We ran ωB97M-V/SMD//B3LYP-D4 on Si–O bond cleavage in SiF₃-OGe(OH)₃ (a cluster model of SiGe oxide) by aqueous HF₂⁻ (associative pathway, 3 additional explicit waters, etchant concentration 1 mol/L) (remark: this method missed its lab check) and found that its electronic energy of the reactant complex relative to the separated reactants is -59.7 kJ/mol, its electronic energy of the first intermediate relative to the separated reactants (adduct) is -102.3 kJ/mol, its electronic energy of the second transition state relative to the separated reactants (Si-F forms and 4 H transfers) is -85.7 kJ/mol, its electronic energy of the second intermediate relative to the separated reactants (adduct) is -140.1 kJ/mol, its electronic energy of the third transition state relative to the separated reactants (Si-O breaks) is -111.5 kJ/mol and its electronic energy of the product complex relative to the separated reactants is -144.8 kJ/mol.
When an ordered monolayer of the sulfonic acid C12H26O3S (R-SO3H → RSO3* + H*, R = dodecyl, H* on a surface anion) on bare Cu2O(111) (4.84 molecules per nm², 3 per cell) is calculated with optB88-vdW on rev-vdW-DF2 geometries (remark: not checked against measurements; a non-stoichiometric surface may be more stable; not every molecule is bonded to the surface; protons moved, so the layer isn't quite the equation's product; includes a rearrangement of the surface), the reaction energy per molecule (from the uncoated surface and the gas, negative if favourable) is -3.05 eV.
When the reaction EtSH → SEt* + H* (by S-H scission; EtSH = ethanethiol) on clean (111) facet of Cu (lateral cell area: 0.88 nm²) is calculated with optB88-vdW//r2SCAN+rVV10 (remark: not checked against measurements), the reaction energy (from the separated reactants to the adsorbed products, with the surface annealed) is -1.27 eV.
We ran PBE0-D3(BJ)//ωB97X-D3(BJ) on the removal of CN from gaseous CHF₂CN to leave CHF₂ (parent molecule: difluoroacetonitrile) (remark: not checked against measurements) and found that its bond dissociation energy at 0 K is 4.86 eV.
When a Co dopant on an In site in indium gallium zinc oxide (ZnInGaO₄) in R3m, #160 (ordered structural model, uncharged defect, orientation-averaged) is calculated with PBEsol (partly with r2SCAN force constants) + T-matrix and Boltzmann transport (remark: the same calculation in r2SCAN missed its lab check; the real, disordered material conducts heat much less well), the lattice thermal conductivity at 300 K (1e17 defects/cm³) is 23.2 W/(m K), the lattice thermal conductivity at 300 K (1e18 defects/cm³) is 23.2 W/(m K), the lattice thermal conductivity at 300 K (1e19 defects/cm³) is 23.0 W/(m K), the lattice thermal conductivity at 300 K (1e20 defects/cm³) is 21.5 W/(m K) and the lattice thermal conductivity at 300 K (1e21 defects/cm³) is 15.4 W/(m K).
We ran HSE06 on r2SCAN+rVV10 geometries on polar orthorhombic (Pca21) Hf0.5Zr0.5O2 with Y on 6.25% of the cation sites, Ti on 3.12% of the cation sites and compensating vacancies on 1.56% of the O sites (stress-free, one quasi-random Zr15Hf14Y2TiO63 cell, lowest unconstrained path found for polarization reversal in 32 formula units) and found that its theoretical band gap (at the transition state) is 4.60 eV.
We ran B2GP-PLYP-D3(BJ)//ωB97X-D3(BJ) on the gas-phase dissociative electron attachment e⁻ + ZnMe(OSiH3) → Zn(OSiH3) + CH3⁻ (remark: not checked against measurements) and found that its thermochemical threshold energy at 0 K is 3.26 eV.
We ran hybrid DFT (HSE06) on the As interstitial in diamond cubic silicon in Fd3̄m, #227 (spin-polarized, total moment 0 μB at charge state +3 and 1 μB at charge state +2) (remark: the same atoms are lower as another defect; it has rearranged away from the named sites; one charge is never the lowest (negative U); such values missed their lab check) and found that its relaxation energy (charge +3, from the geometry of charge +2) is 0.99 eV and its relaxation energy (charge +2, from the geometry of charge +3) is 0.07 eV.
When an F atom (bonded to 2 Zr of the surface) of reacted NF3 (split into NO (with O from the slab, with no bond to the surface) and 3 × F (on Zr)) on bare monoclinic ZrO2(-111) (coverage 0.75 per nm²) is calculated with HSE06 ΔSCF on r2SCAN+rVV10 geometries (remark: its lab check passed, but had no case like this; other products may be lower), the core-level F 1s binding energy (from the vacuum level of the adsorbate-free surface, calibrated to one measured line) is 690.11 eV.
We ran DFT (r2SCAN) on the O interstitial neighboring a B dopant on a C site in 4H-silicon carbide (4H polytype, charge +1, Cs symmetry, local vibrational mode: the highest of 4, mainly a stretch of O-B) and found that its share of the mode's kinetic energy (on the defect's B) is 0.61, its share of the mode's kinetic energy (on the defect's O) is 0.36 and its angle of the motion from the c axis (for the defect's B) is 55 degrees.
When Ta at the (11-24)[1-100] symmetric tilt grain boundary in hcp Ru (one solute atom per 0.65 nm²) is calculated with DFT-PBEsol (remark: only its sign in r2SCAN was checked against measurements), the Rice-Wang change in the work of separation per solute atom (negative if embrittling) (solute left where the cleavage finds it) is -0.01 eV.
When (111) cleavage of calcium fluoride (CaF₂) in Fm3̄m, #225 (CaF2 prototype, two F-terminated surfaces, initial interplanar distance 1.57 Å at the cleavage plane) is calculated with DFT (r2SCAN) (remark: not checked against measurements), the relaxed work of separation (both faces together, in the 1×1 cell) is 0.993 J/m², the rigid work of separation (both faces together, unrelaxed) is 0.996 J/m², the peak traction (in rigid separation) is 8.92 GPa, the opening at the peak traction is 0.36 Å and the rigid work of separation per broken bond is 0.16 eV.
We ran harmonic transition-state theory on RPBE//rev-vdW-DF2 on the reaction Mo((CH3)3CN)2(N(CH3)2)2* → Mo((CH3)3CN)2(N(CH3)2)* + N(CH3)2* on Mo(110) precovered with 4.6 H per nm² (simulation cell of 1.75 nm² in the surface plane) (remark: may be too fast, as any rise to the separated fragments isn't counted) and found that its log10 of the forward rate constant in s⁻¹ (200 °C) is 6.6, its log10 of the forward rate constant in s⁻¹ (300 °C) is 7.7, its log10 of the forward rate constant in s⁻¹ (400 °C) is 8.6 and its log10 of the reaction probability per collision from the gas (300 °C, if the layer doesn't block it) is -13.2.
When an ordered monolayer of the thiol C11H24S (R-SH → RS* + H*, R = undecyl, H* on a surface anion) on pristine m-HfO₂(001) (coverage 3.79 molecules nm⁻², 1 per surface cell) is calculated with rev-vdW-DF2 (remark: not checked against measurements), the reaction energy per molecule (from the uncoated surface and the gas, negative if favourable) is -2.38 eV and the reaction energy per area (from the uncoated surface and the gas, negative if favourable) is -9.0 eV/nm².
When NH₃* + O* → NH₂* + OH* on Rh(111) is calculated with harmonic transition-state theory on rev-vdW-DF2 (remark: this method missed its lab check on barriers), the log10 of the backward rate constant in s⁻¹ (300 °C, per site at unit coverages) is 7.9.
When a Cr dopant on a Ga site in beta-gallium(III) oxide in C2/m, #12 (charge 0, spin 3/2, on the Ga site with 6 O at a mean 2.00 Å, about Cs symmetry, nucleus: Ga with 4 O at 1.83 to 1.87 Å, 3.35 Å from the atom with the most spin, mean of 2 alike) is calculated with hybrid DFT (HSE06) (remark: the isotropic part lacks core polarization), the isotropic ⁶⁹Ga hyperfine coupling a is 11.1 MHz and the axial ⁶⁹Ga hyperfine coupling b (A∥ = a + 2b) is 0.81 MHz.
When the reaction AlFI2* → AlI2* + F* on Al/Ir-terminated IrAl(110) is calculated with harmonic transition-state theory on RPBE//rev-vdW-DF2 (remark: further bonds break past the saddle), the log10 of the forward rate constant in s⁻¹ (200 °C) is -1.4, the log10 of the forward rate constant in s⁻¹ (300 °C) is 1.0, the log10 of the forward rate constant in s⁻¹ (400 °C) is 2.7, the log10 of the backward rate constant in s⁻¹ (300 °C, per site at unit coverages) is 10.5 and the log10 of the reaction probability per collision from the gas (300 °C) is -0.1.
When the electron-induced ion-pair dissociation of gaseous ZrF₄(AsH₃) into AsH₃⁺ and ZrF₄⁻ is calculated with r2SCAN-D4//ωB97X-D3(BJ) (remark: not checked against measurements), the thermochemical threshold energy at 0 K is 9.41 eV.
We ran PBE0-D3(BJ)//ωB97X-D3(BJ) on the removal of CF₂ from gaseous CHF₂CF₂ to leave CHF₂ (parent molecule: 1,1,2,2-tetrafluoroethyl radical) (remark: not checked against measurements) and found that its bond dissociation energy at 0 K is 2.50 eV.
When the reaction Si-O + H2O → Si-OH + H-O of one molecule with one Si-O bond in organosilicate glass (SiCOH) with CH2 as a quarter of its bridges (modelled as Si32C16O48H32) (at one 1.63 Å bond picked for a low transition state, with the attacked Si bonded to 4 O, and the leaving O to 2 Si at an angle of 134° to the bond, before the molecule comes) is calculated with r2SCAN+rVV10 (remark: the glass is a bond-switching model), the Bader charge of the attacked Si is 3.27 e and the Bader charge of the leaving O is -1.63 e.
We ran r2SCAN with HSE06 band edges on a Sn dopant on a Dy site in cubic dysprosia (Wyckoff 8a site with 6 O neighbours, mean distance 2.28 Å, chemical potentials set to the elemental phases) (remark: the guest's 4f shell is frozen; not checked against measurements) and found that its formation energy with Fermi level in mid gap is 4.88 eV and its most stable charge with Fermi level in mid gap is 1 e.
When an isolated pair of neutral H and He atoms (lowest electronic state found, classical scattering by the repulsive part of the potential, by centre-of-mass energy) is calculated with scalar-relativistic LDA (remark: not checked against measurements), the momentum-transfer cross section (at 100 eV) is 0.120 Å² and the momentum-transfer cross section (at 300 eV) is 0.0331 Å².
When the etch step (*O)3Si(OH) + HCl(g) → (*O)2SiCl(OH) + *OH (HCl breaking the Si-O back bond) on amorphous SiO₂ slab with an areal density of 4.1 OH per nm² (one Si at the site coordinated before the step to O at 1.60, 1.63, 1.64 and 1.64 Å, 1.45 nm² simulation cell) is calculated with rev-vdW-DF2//r2SCAN+rVV10 (remark: r2SCAN+rVV10 missed its lab check on barriers; one patch of a glass that a learned potential made; one site of one small amorphous model; the surface is metastable, as it has a lower form), the activation barrier (from the adsorbed state) is 1.35 eV, the transition-state energy (relative to the separated reactants) is 1.03 eV and the reverse barrier is 1.44 eV.
When an O atom (neighbours Ga at 1.86 Å (which has 4 O), In at 2.04 Å (5 O), In at 2.13 Å (6 O); 3.12 Å from the defect) at an O vacancy holding one H (charge -1; as H on metal; the missing O was bonded to 2 In and 1 Ga; nearest metals In at 1.8 Å, In at 2.2 Å, Ga at 2.9 Å, Ga at 3.2 Å and Ga at 3.2 Å) in amorphous In-Ga mixed oxide with a molar In-to-Ga ratio of 2:1 is calculated with LAK ΔSCF on r2SCAN geometries (remark: not checked against measurements; a learned potential made the glass; it may ionize in a larger cell; metals trap two of the electrons, and in HSE06 such forms are almost never as stable as charge +1; without the cell's charged background, about 0.2 eV higher per unit of positive charge), the core-level O 1s binding-energy shift (relative to its element's mean in the defect-free film) is 0.04 eV.
When an O atom (bonded to 2 Si at 1.65 to 1.66 Å with an angle of 140°; 1.7 Å from the defect's centre; at the Si/SiO2 interface at the channel's lower face) at a Si dangling bond (backed by two Si and one O) (charge 0; spin moment 1 μB; 0.4 Å into the Si from the Si/SiO2 interface at the channel's lower face) in a stack of La-doped HfO₂/SiO₂ dielectric stack on the (001) surface of silicon is calculated with PBEsol ΔSCF on HSE06 geometries (remark: atoms' shifts narrowly missed their lab check; one small model of the interface), the initial-state part of the O 1s shift (relative to the mean line inside the amorphous SiO2 on the channel's upper face without the defect) is -0.03 eV and the final-state (screening) part of the O 1s shift (relative to the mean line inside the amorphous SiO2 on the channel's upper face without the defect) is -1.24 eV.
We ran CCSD(T)//ωB97X-D3(BJ) on the ionizing collision of an electron with a free GaH₂(OH) molecule producing GaH(OH) + H⁺ + 2e (remark: not checked against measurements) and found that its thermochemical threshold energy at 0 K is 16.99 eV.
When the reaction OH(surface) + HBr(g) → Br(surface) + H2O(g) on GaN(0001) (initially 0.75 ML OH + 0.25 ML H₂O filling the Ga top sites) with 2.9 Br atoms per nm² in place of OH (lateral cell area of 1.05 nm²) is calculated with rev-vdW-DF2//r2SCAN+rVV10 (remark: not checked against measurements; a rebuilt layer, which a real surface needn't reach; the polar slab has an unscreened field; the starting surface has a lower form), the mean reaction energy (from zero up to this coverage) is -0.59 eV and the mean reaction energy (from 1.0 per nm² up to this coverage) is -0.54 eV.
When an H atom (neighbours Zn at 1.77 Å (which has 4 O), Zn at 1.81 Å (5 O), Zn at 1.94 Å (4 O); nearest O at 2.25 and 2.30 Å) with the most spin in its sphere at interstitial H (charge 0; as H on metal; nearest metals Zn at 1.8 Å, Zn at 1.8 Å, Zn at 1.9 Å, Zn at 2.8 Å and In at 3.2 Å) in amorphous In-Zn mixed oxide with a molar In-to-Zn ratio of 1:2 is calculated with HSE06 on r2SCAN geometries (remark: a learned potential made the glass; this form is never the stable one in HSE06), the isotropic ¹H hyperfine coupling is 848 MHz, the principal ¹H hyperfine value (smallest in size) is 846 MHz, the principal ¹H hyperfine value (middle in size) is 848 MHz and the principal ¹H hyperfine value (largest in size) is 850 MHz.
We ran scalar-relativistic r2SCAN on a neutral O atom interacting with a neutral Zn atom in vacuum (lowest-energy electronic state found) and found that its highest occupied orbital energy (1.5 Å apart) is -6.42 eV and its highest occupied orbital energy (1.6 Å apart) is -6.21 eV.
When an O atom (bonded to 3 In and 1 Ga; 3.80 Å from the defect) at interstitial H (charge -1; as a hydroxyl; nearest metals Ga at 2.7 Å, Zn at 2.7 Å, In at 2.9 Å, In at 2.9 Å and In at 3.1 Å) in amorphous In-Ga-Zn oxide (In:Ga:Zn = 2:2:1) is calculated with DFT (r2SCAN) (remark: not checked against measurements; a learned potential made the glass; metals trap two of the electrons, and in HSE06 such forms are almost never as stable as charge +1; without the cell's charged background, about 0.2 eV higher per unit of positive charge; with the core hole its sign may differ), the initial-state O 1s binding-energy shift (relative to its element's mean in the defect-free film) is -0.58 eV and the initial-state O 1s binding-energy shift (relative to the same atom without the defect) is -0.20 eV.
We ran DFT (r2SCAN) on a vacant O site with nitrogen introduced, located close to where amorphous Al₂O₃ meets the (001) face of bixbyite In₂O₃ (7.3 Å away from interface 1, within the bixbyite In₂O₃) (remark: one site in one model; the same calculation in HSE06 missed its lab check) and found that its transition level above valence band of bixbyite In2O3 (+2/0) is 0.73 eV and its transition level above valence band of bixbyite In2O3 (0/-1) is 1.29 eV.
When an In atom (bonded to 6 O at 2.02 to 2.64 Å) in amorphous In-Ga-Zn oxide (In:Ga:Zn = 1:1:2) (defect-free, quenched sample 5) is calculated with r2SCAN with semicore states (remark: such values missed their lab check, which had only other elements; a learned potential made the glass), the quadrupole coupling C_Q of ¹¹⁵In is -302 MHz.